First-principles data

When NaH2OCl [Cmcm] (1.5 GPa) is calculated with HSE06@PBE, the theoretical smallest direct gap is 6.870 eV.

When Ti2IrPdSi4 [Pm] (-1.5% (001) biaxial strain) is calculated with r²SCAN, the lattice constant a is 4.703 Å, the lattice constant b is 3.838 Å, the lattice constant c is 6.506 Å, the density is 7.279 g/cm³, the mean distance to the nearest neighbour is 2.445 Å and the shortest distance from Si to its first shell of neighbours is 2.383 Å.

We ran PBE on VN (vanadium(III) nitride) [P63/mmc] and found that its density is 6.215 g/cm³, its mean distance to the nearest neighbour is 2.068 Å, its lattice constant a is 2.750 Å, its lattice constant c is 5.298 Å and its mean distance from the V site to its 6 nearest neighbours is 2.068 Å. As measured, VN (rocksalt, Fm-3m) has a density of 6.04 g/cm³ (X-ray density).

We ran MACE-MPA-0 (machine-learned potential) on SiO2 [P6222] and found that its energy relative to the I4/mmm structure is 3.00 meV/atom.